Computed values

At the r²SCAN on HSE06 geometries level, Nb on a lattice site in cubic diamond (C) (charge -1, spin 1, about Td symmetry, nucleus: C with 4 C at 1.54 Å, 4.36 Å from the atom with the most spin, mean of 12 alike) (remark: in a test radical the isotropic part was over 25% off the all-electron value) shows a ¹³C isotropic hyperfine parameter a_iso of 1.95 MHz and an anisotropic ¹³C HFC A_aniso (A∥ = A_iso + 2A_aniso) of 0.26 MHz.
According to hybrid DFT (HSE06), the As-N pair (As_Ge–N_O) in tetragonal GeO₂ (in its lowest form at each charge) (remark: the supercell may bias an open shell's anisotropy; not checked against measurements) has a P_min (q = +1, EF at VBM), lowest principal value of the elastic dipole tensor Pij (P > 0 for expansion) of -2.0 eV, a middle of the three eigenvalues of the elastic dipole P, charge state q = +1, Fermi level pinned at the VBM, P > 0 for expansion of 1.7 eV and a maximum principal elastic dipole, charge +1, EF − E_VBM = 0 (positive for expansion) of 5.4 eV.